{"formula": "La3SbO3", "sg": "P-1", "case": "Si incorporated on the Sb sublattice, substituted fraction x = 1/4", "xc": "DFT-HSE06", "computed E_LUMO − E_HOMO [eV]": 0.000}